First-principles data

According to r²SCAN, Sc2(SeO3)2(SeO4) (P21/c) has a mass-specific isochoric heat capacity at 298 K of 0.565 J/(g K).
At the r²SCAN level, In<sub>2</sub>S<sub>8</sub>Zn<sub>5</sub> (I-4m2) shows a mass-specific isochoric heat capacity at 298 K of 0.417 J/(g K).
According to r²SCAN, Ag2PdP2O7 (C2/c) has a mass-specific isochoric heat capacity at 298 K of 0.420 J/(g K).
At the r2SCAN+U level, BaCrLaO<sub>4</sub> (I4mm) shows a mass-specific isochoric heat capacity at 298 K of 0.368 J/(g K).
At the r2SCAN+rVV10 level, Cs2PdI2Cl4 (I4/mmm) shows a mass-specific isochoric heat capacity at 298 K of 0.280 J/(g K).
At the r2SCAN+rVV10 level, Ge2S3 (Pnma) shows a mass-specific isochoric heat capacity at 298 K of 0.467 J/(g K).
According to r2SCAN+rVV10, brannerite-type MgO<sub>6</sub>V<sub>2</sub> has a mass-specific isochoric heat capacity at 298 K of 0.715 J/(g K).
At the r2SCAN+rVV10 level, Bi<sub>2</sub>SSe<sub>2</sub> (R3m) shows a mass-specific isochoric heat capacity at 298 K of 0.198 J/(g K).
According to r2SCAN+rVV10, Ba<sub>2</sub>InSe<sub>5</sub>Tm (Cmc2<sub>1</sub>) has a mass-specific isochoric heat capacity at 298 K of 0.228 J/(g K).
According to r2SCAN+rVV10, BiITe (P3m1) has a mass-specific isochoric heat capacity at 298 K of 0.159 J/(g K).
At the r²SCAN level, orthorhombic BeN<sub>2</sub>Si shows a mass-specific isochoric heat capacity at 298 K of 0.770 J/(g K).
According to r2SCAN+U, Mn2HPO3F2 (Pnma, No. 62) has a mass-specific isochoric heat capacity at 298 K of 0.689 J/(g K).
At the r²SCAN level, RbSbO2 (C2/c) shows a mass-specific isochoric heat capacity at 298 K of 0.354 J/(g K).
According to r²SCAN, KClO3 phase II (R3m) has a mass-specific isochoric heat capacity at 298 K of 0.760 J/(g K).
At the r²SCAN level, InO<sub>3</sub>Sc (P6<sub>3</sub>/mmc) shows a mass-specific isochoric heat capacity at 298 K of 0.468 J/(g K).
At the r²SCAN level, BeSe<sub>2</sub>Zn (I-42d) shows a mass-specific isochoric heat capacity at 298 K of 0.376 J/(g K).